Computed values

K2NiF4-type Ba2ZrO4
functional: r2SCAN meta-GGA
mean linear thermal expansivity at 1000 K: 11.4 10⁻⁶/K
mean linear thermal expansivity at 1300 K: 11.5 10⁻⁶/K